triclinic YGaI2Cl2 (space group No. 2), -2% biaxial strain in the (001) plane by r²SCAN -> electron band mass 1.25 mₑ
tetragonal Ga2Al4P3Sb3 (space group No. 115), P-4m2 order with 22% unlike pairs by TASK (remark: doubtful) -> electron band mass 0.25 mₑ
In2Te2ClBr (space group Cm) by rVV10 -> electron band mass 0.28 mₑ
tetragonal KGaSiS4 (space group No. 82) by r²SCAN (remark: doubtful) -> electron band mass 1.63 mₑ
orthorhombic Mo3WTe8 (space group No. 44) by rev-vdW-DF2 (remark: doubtful) -> electron band mass 0.48 mₑ
monoclinic MgCd3Zn2Se6 (space group No. 8) by r²SCAN -> electron band mass 0.13 mₑ
monoclinic Al4SiO8 (space group No. 12), -1.2% biaxial strain in the (001) plane by r²SCAN -> electron band mass 0.42 mₑ
cubic Cs2LiYI6 (space group No. 225), +2% uniaxial strain along [110] by HSE -> electron band mass 0.94 mₑ
monoclinic C5H4N2O2 (space group No. 11), at 1 GPa by rVV10 (remark: doubtful) -> electron band mass 2.87 mₑ
Ga2Ge2O7 (space group C2/c) by mBJ -> electron band mass 0.40 mₑ
Sr2Te3 (space group P-1), on the lattice of Sr2Se3 by optB88-vdW -> electron band mass 0.11 mₑ
LiS (space group P63/mmc), +4.5% biaxial strain in the (0001) plane, other dimensions held by LDA -> electron band mass 0.59 mₑ
CH3N3O2S (space group P-1), +3% uniaxial strain along [001], other dimensions held by LDA -> electron band mass 6.57 mₑ
orthorhombic GeCl2F3I (space group No. 64), at 0.5 GPa by HSE06+D3(BJ) (remark: doubtful) -> electron band mass 0.92 mₑ
monoclinic MgBeZn4S6 (space group No. 8), +2% uniaxial strain along [100], other dimensions held by GGA-PBEsol -> electron band mass 0.22 mₑ
orthorhombic Hf2ZrSiO8 (space group No. 35), on the lattice of Hf2TiSiO8 by r²SCAN -> electron band mass 0.85 mₑ
tetragonal Ba2TeSe2 (space group No. 139) by r²SCAN -> electron band mass 0.38 mₑ
tetragonal MgTiN2 (space group No. 122) by LDA -> electron band mass 0.81 mₑ
tetragonal Yb4Bi2O (space group No. 139) by vdW-DF2 -> electron band mass 0.13 mₑ
hexagonal HgZnSSe (space group No. 186) by GLLB-SC -> electron band mass 0.07 mₑ
rhombohedral PbBiSbB2O7 (space group No. 146) by SCAN -> electron band mass 0.60 mₑ
cubic Sr2AgSb (space group No. 225) by HSE (remark: doubtful: the gap is so narrow that the bands may be inverted) -> electron band mass 0.15 mₑ
monoclinic PbS2O8 (space group No. 12) by TASK -> electron band mass 1.33 mₑ
rhombohedral AgGaS2 (space group No. 166), +0.75% shear strain between [11-20] and [1-100] by GGA-PBEsol (remark: doubtful) -> electron band mass 0.30 mₑ
orthorhombic Ca2ScBiSn2O9 (space group No. 65) by r²SCAN -> electron band mass 0.60 mₑ
rhombohedral HfSn3S7Se (space group No. 160), -2.4% biaxial strain in the (0001) plane, other dimensions held by GGA-PBEsol -> electron band mass 0.38 mₑ
rhombohedral PbGeS2O8 (space group No. 166) by GGA-PBEsol -> electron band mass 0.68 mₑ
monoclinic Mg2CdHg3O6 (space group No. 12) by r²SCAN -> electron band mass 0.44 mₑ
Cs3TcO4 (space group I-42m) by PBEsol+U -> electron band mass 1.01 mₑ
CsHg2GaTe4 (space group I222) by HSE -> electron band mass 0.25 mₑ
orthorhombic C4H11NO2S (space group No. 31), +3.38% shear strain between [100] and [001] by HISS -> electron band mass 1.06 mₑ
orthorhombic Mg6S5Se (space group No. 21) by GGA-PBEsol -> electron band mass 0.24 mₑ